When a reaction intermediate of TiI4 + AlH3 → TiHI3 + AlH2I (ligand exchange, gas phase) (singlet, with both the reactant and the product bonds) is calculated with ωB97X-D3(BJ), the entropy relative to the separated reactants at 298 K and 1 bar is -144.4 J/(mol K), the bond length d_Ti–Al of the additional bond between the two reacting species is 2.59 Å, the Mayer bond index of the additional Ti–Al bond joining the two reactants is 0.50, the bond length d_Ti–H of the additional bond between the two reacting species is 1.87 Å, the Mayer bond index of the additional Ti–H bond joining the two reactants is 0.40 and the q_Hirshfeld (first reactant fragment) is -0.09 e.

When the product complex (PC) for the ligand exchange Ga(C2H5)3(g) + AlH3(g) → GaH(C2H5)2(g) + AlH2(C2H5)(g) (singlet spin state) is calculated with ωB97X-D3(BJ), the entropy relative to the separated reactants at 298 K and 1 bar is -151.9 J/(mol K), the bond length d_Ga–Al of the additional bond between the two reacting species is 2.59 Å, the Mayer bond index of the additional Ga–Al bond joining the two reactants is 0.34, the bond length d_Ga–H of the additional bond between the two reacting species is 1.77 Å, the Mayer bond index of the additional Ga–H bond joining the two reactants is 0.42 and the q_Hirshfeld (first reactant fragment) is -0.01 e.

When an intermediate of the gas-phase abstraction NiCl2 + CH3 → NiCl + CH3Cl (doublet, with both the old and the new bonds) is calculated with ωB97X-D3(BJ) (remark: spin-contaminated), the entropy relative to the separated reactants at 298 K and 1 bar is -117.1 J/(mol K), the q_Hirshfeld (first reactant fragment) is -0.19 e and the excess of spin-up over spin-down electrons on the first reactant's atoms is 1.00.

We ran ωB97X-D3(BJ) on an intermediate of the gas-phase ligand exchange TiCl4 + Al(N(CH3)2)3 → Ti(N(CH3)2)Cl3 + Al(N(CH3)2)2Cl (singlet, with both the reactant and the product bonds) and found that its entropy relative to the separated reactants at 298 K and 1 bar is -183.3 J/(mol K) and its q_Hirshfeld (first reactant fragment) is -0.09 e.

We ran ωB97X-D3(BJ) on the reactant complex of the gas-phase reaction HfCl4 + SiH3OSiOSiH3 → Hf(SiCl(OSiH3)2)Cl3 (singlet; second reactant: a molecular model of a twofold Si, which is a silylene; surface modeled: silica) and found that its entropy relative to the separated reactants at 298 K and 1 bar is -194.8 J/(mol K), its bond length d_Hf–O of the additional bond between the two reacting species is 2.19 Å, its Mayer bond index of the additional Hf–O bond joining the two reactants is 0.45, its bond length d_Hf–H of the additional bond between the two reacting species is 2.27 Å, its Mayer bond index of the additional Hf–H bond joining the two reactants is 0.18 and its q_Hirshfeld (first reactant fragment) is -0.10 e.

We ran ωB97X-D3(BJ) on the product complex of the gas-phase ligand exchange RuF5 + SiH2Cl2 → RuClF4 + SiH2ClF (quartet) and found that its entropy relative to the separated reactants at 298 K and 1 bar is -156.1 J/(mol K), its q_Hirshfeld (first reactant fragment) is -0.15 e and its excess of spin-up over spin-down electrons on the first reactant's atoms is 2.76.

When an intermediate of the gas-phase ligand exchange InCl3 + AlI3 → InCl2I + AlClI2 (singlet, with both the old and the new bonds) is calculated with ωB97X-D3(BJ), the entropy relative to the separated reactants at 298 K and 1 bar is -161.9 J/(mol K) and the q_Hirshfeld (first reactant fragment) is -0.04 e.

We ran ωB97X-D3(BJ) on the reactant complex (RC) for the abstraction Al(CH3)2Cl(g) + H(g) → Al(CH2)(CH3)Cl(g) + H2(g) (S = 1/2) and found that its entropy relative to the separated reactants at 298 K and 1 bar is -81.3 J/(mol K), its bond length d_Al–H of the additional bond between the two reacting species is 1.59 Å, its Mayer bond index of the additional Al–H bond joining the two reactants is 0.94, its q_Hirshfeld (first reactant fragment) is 0.17 e and its excess of spin-up over spin-down electrons on the first reactant's atoms is 0.97.

We ran ωB97X-D3(BJ) on the product complex (PC) for the ligand exchange MoO2F2(g) + AlH(CH3)2(g) → MoH(O)2F(g) + Al(CH3)2F(g) (singlet spin state) and found that its entropy relative to the separated reactants at 298 K and 1 bar is -174.1 J/(mol K), its bond length d_O–Al of the additional bond between the two reacting species is 1.94 Å, its Mayer bond index of the additional O–Al bond joining the two reactants is 0.51 and its q_Hirshfeld (first reactant fragment) is -0.07 e.

We ran ωB97X-D3(BJ) on the reactant complex of the gas-phase ligand exchange Ru(EtCp)(dmpd) + AlH3 → RuH(EtCp) + AlH2(dmpd) (singlet; dmpd: 2,4-dimethylpentadienyl) and found that its entropy relative to the separated reactants at 298 K and 1 bar is -162.9 J/(mol K), its bond length d_Ru–Al of the additional bond between the two reacting species is 2.75 Å, its Mayer bond index of the additional Ru–Al bond joining the two reactants is 0.32 and its q_Hirshfeld (first reactant fragment) is 0.42 e.

We ran ωB97X-D3(BJ) on the product complex (PC) for the ligand exchange Zn(C2H5)2(g) + AlH3(g) → ZnH(C2H5)(g) + AlH2(C2H5)(g) (singlet spin state) and found that its entropy relative to the separated reactants at 298 K and 1 bar is -143.3 J/(mol K), its bond length d_Zn–Al of the additional bond between the two reacting species is 2.52 Å, its Mayer bond index of the additional Zn–Al bond joining the two reactants is 0.34, its bond length d_Zn–H of the additional bond between the two reacting species is 1.76 Å, its Mayer bond index of the additional Zn–H bond joining the two reactants is 0.47 and its q_Hirshfeld (first reactant fragment) is 0.07 e.

When an intermediate of the gas-phase ligand exchange SnCl2 + Al(CH3)3 → Sn(CH3)Cl + Al(CH3)2Cl (singlet, with both the old and the new bonds) is calculated with ωB97X-D3(BJ), the entropy relative to the separated reactants at 298 K and 1 bar is -175.2 J/(mol K) and the q_Hirshfeld (first reactant fragment) is 0.03 e.

We ran ωB97X-D3(BJ) on the product complex of the gas-phase reaction Si(CH3)2(N(CH3)2)2 + HOSiH2OSiH2OH → Si(CH3)2(N(CH3)2)(OSiH2OSiH2OH) + HN(CH3)2 (singlet; second reactant: a molecular model of a pair of neighbouring silanols; surface modeled: silica) and found that its entropy relative to the separated reactants at 298 K and 1 bar is -190.7 J/(mol K), its bond length d_N–H of the additional bond between the two reacting species is 1.70 Å, its Mayer bond index of the additional N–H bond joining the two reactants is 0.12 and its q_Hirshfeld (first reactant fragment) is 0.27 e.

When the reactant complex of the gas-phase ligand exchange MoHCp(CO)3 + AlH3 → MoH2(CO)3 + AlH2Cp (singlet spin state) is calculated with ωB97X-D3(BJ), the entropy relative to the separated reactants at 298 K and 1 bar is -140.1 J/(mol K), the bond length d_Mo–Al of the additional bond between the two reacting species is 3.25 Å, the Mayer bond index of the additional Mo–Al bond joining the two reactants is 0.21, the bond length d_H–Al of the additional bond between the two reacting species is 1.87 Å, the Mayer bond index of the additional H–Al bond joining the two reactants is 0.23 and the q_Hirshfeld (first reactant fragment) is 0.30 e.

We ran ωB97X-D3(BJ) on an intermediate of the gas-phase oxidative addition Ru(C2H5)Cp(CO) + CH4 → RuH(C2H5)(CH3)Cp(CO) (singlet, with both the reactant and the product bonds) and found that its entropy relative to the separated reactants at 298 K and 1 bar is -118.2 J/(mol K) and its q_Hirshfeld (first reactant fragment) is -0.05 e.

When the product complex of the gas-phase ligand exchange MoCl5 + BH3 → MoHCl4 + BH2Cl (doublet) is calculated with ωB97X-D3(BJ) (ωB97X-V for some structures), the entropy relative to the separated reactants at 298 K and 1 bar is -144.5 J/(mol K).

We ran ωB97X-D3(BJ) on the entrance-channel complex of the gas-phase RhCl(CO) + SiH2Cl2 → Rh(SiH2Cl)Cl2(CO) oxidative addition (in the S = 1 spin state) and found that its entropy relative to the separated reactants at 298 K and 1 bar is -145.2 J/(mol K), its bond length d_Rh–Cl of the additional bond between the two reacting species is 2.76 Å, its Mayer bond index of the additional Rh–Cl bond joining the two reactants is 0.22, its q_Hirshfeld (first reactant fragment) is -0.16 e and its excess of spin-up over spin-down electrons on the first reactant's atoms is 1.87.

When the reactant complex of the gas-phase oxidative addition PtCl2(CO) + HI → PtHCl2I(CO) (singlet) is calculated with ωB97X-D3(BJ), the entropy relative to the separated reactants at 298 K and 1 bar is -139.1 J/(mol K) and the q_Hirshfeld (first reactant fragment) is -0.29 e.

When the initial complex formed between Rh(CH2CHCH2)3 and HCOOH in the gas phase before protolytic cleavage to Rh(CH2CHCH2)2(HCOO) and CH3CHCH2 (singlet spin state) is calculated with ωB97X-D3(BJ), the entropy relative to the separated reactants at 298 K and 1 bar is -158.8 J/(mol K) and the q_Hirshfeld (first reactant fragment) is 0.05 e.

We ran ωB97X-D3(BJ) on the product complex of the gas-phase protolysis Mo(CH2CHCH2)Cp(CO)2 + HI → Mo(CH2CHCH2)I(CO)2 + CpH (singlet spin state) and found that its entropy relative to the separated reactants at 298 K and 1 bar is -151.5 J/(mol K) and its q_Hirshfeld (first reactant fragment) is 0.27 e.

When the pre-reaction complex of the gas-phase addition RuOF4 + CH3OH → Ru(CH3O)(OH)F4 (singlet spin state) is calculated with ωB97X-D3(BJ), the entropy relative to the separated reactants at 298 K and 1 bar is -153.8 J/(mol K) and the q_Hirshfeld (first reactant fragment) is -0.24 e.

We ran ωB97X-D3(BJ) on the product complex of the gas-phase reaction SiCl3(CH2CH2CH3) + Si(OH)(NH2)3 → Si(NH2)3(OSiCl2(CH2CH2CH3)) + HCl (singlet; second reactant: a molecular model of a silanol on nitride; surface modeled: silicon nitride) and found that its entropy relative to the separated reactants at 298 K and 1 bar is -179.1 J/(mol K) and its q_Hirshfeld (first reactant fragment) is -0.09 e.

We ran ωB97X-D3(BJ) on the reactant complex of the gas-phase ligand exchange TaCl5 + SiH3N(CH3)2 → Ta(N(CH3)2)Cl4 + SiH3Cl (singlet) and found that its entropy relative to the separated reactants at 298 K and 1 bar is -197.1 J/(mol K) and its q_Hirshfeld (first reactant fragment) is -0.15 e.

When the reactant complex of the gas-phase reaction Si(CH3)3(NHSi(CH3)3) + cyclo[OSiH2OSiH2] → Si(CH3)3(NHSiH2OSiH2OSi(CH3)3) (singlet; second reactant: a molecular model of a siloxane ring of two Si; surface modeled: silica) is calculated with ωB97X-D3(BJ), the entropy relative to the separated reactants at 298 K and 1 bar is -182.6 J/(mol K) and the q_Hirshfeld (first reactant fragment) is 0.24 e.